crystal & symmetry & case & method & isotropic ¹³C hyperfine coupling constant [MHz] & ¹³C anisotropic hyperfine parameter b (A∥ = a + 2b) [MHz] & net spin within the atom's Voronoi cell [electrons] \\
\hline
cubic diamond (C) & - & Pd$_{C}$, charge -1, spin 3/2, about Td symmetry, nucleus: C with 3 C at 1.49 Å and 1 Pd at 1.87 Å, 1.87 Å from the atom with the most spin, mean of 4 alike & DD-PBE0 on HSE06 geometries & 11.4 & 12.9 & 0.324 \\
4H-SiC & P63mc & Tc on Si's site, 4H polytype, charge 0, spin 1/2, on the quasi-cubic site of Si, about C1 symmetry, nucleus: C with 3 Si at 1.87 to 1.89 Å and 1 Tc at 1.97 Å, 1.97 Å from the atom with the most spin, mean of 2 alike & PBEsol on HSE06 geometries & -9.79 & 2.27 & 0.025 \\